Computed values

formula & space group & system & theory & result \\
\hline
(10$\bar{1}$0)-oriented hexagonal Cu1 Ni4 Y1 surface & P$\bar{6}$m2 & - & learned potential, on a structure that it relaxed and DFT didn't & nitrogen adsorption energy predicted by a machine-learning interatomic potential on a structure optimised by the potential rather than by DFT -1.12 eV \\
(210)-oriented orthorhombic Mo1 P1 Tc1 surface & Pnma & - & learned potential, on a structure that it relaxed and DFT didn't & nitrogen adsorption energy predicted by a machine-learning interatomic potential on a structure optimised by the potential rather than by DFT -1.07 eV \\
Rh4Ir5Au & P4mm & (001) surface & learned potential, on a structure that it relaxed and DFT didn't & nitrogen adsorption energy predicted by a machine-learning interatomic potential on a structure optimised by the potential rather than by DFT -0.11 eV; oxygen adsorption energy predicted by a machine-learning interatomic potential on a structure optimised by the potential rather than by DFT 0.57 eV; adsorption energy of N relative to that of O from a machine-learned potential, on a structure relaxed with that potential rather than DFT -0.68 eV \\
(10$\bar{1}$0)-oriented hexagonal Ce1 Cu1 Ni4 surface & P$\bar{6}$m2 & - & learned potential, on a structure that it relaxed and DFT didn't & nitrogen adsorption energy predicted by a machine-learning interatomic potential on a structure optimised by the potential rather than by DFT -1.13 eV \\
(0001)-oriented rhombohedral B3 Os2 Ru2 surface & R3m & - & learned potential, on a structure that it relaxed and DFT didn't & nitrogen adsorption energy predicted by a machine-learning interatomic potential on a structure optimised by the potential rather than by DFT -0.59 eV; oxygen adsorption energy predicted by a machine-learning interatomic potential on a structure optimised by the potential rather than by DFT 0.13 eV; adsorption energy of N relative to that of O from a machine-learned potential, on a structure relaxed with that potential rather than DFT -0.73 eV \\
(001)-oriented tetragonal Au1 Ga4 Rh5 surface & P4/mmm & - & learned potential, on a structure that it relaxed and DFT didn't & nitrogen adsorption energy predicted by a machine-learning interatomic potential on a structure optimised by the potential rather than by DFT 0.50 eV; oxygen adsorption energy predicted by a machine-learning interatomic potential on a structure optimised by the potential rather than by DFT 1.28 eV; adsorption energy of N relative to that of O from a machine-learned potential, on a structure relaxed with that potential rather than DFT -0.78 eV \\
(0001)-oriented rhombohedral Co1 Ni1 Sc1 surface & R3m & - & learned potential, on a structure that it relaxed and DFT didn't & nitrogen adsorption energy predicted by a machine-learning interatomic potential on a structure optimised by the potential rather than by DFT -1.66 eV \\
HoOsIrP2 & P4/nmm & (001) surface & learned potential, on a structure that it relaxed and DFT didn't & nitrogen adsorption energy predicted by a machine-learning interatomic potential on a structure optimised by the potential rather than by DFT 0.63 eV; oxygen adsorption energy predicted by a machine-learning interatomic potential on a structure optimised by the potential rather than by DFT 0.86 eV; adsorption energy of N relative to that of O from a machine-learned potential, on a structure relaxed with that potential rather than DFT -0.22 eV \\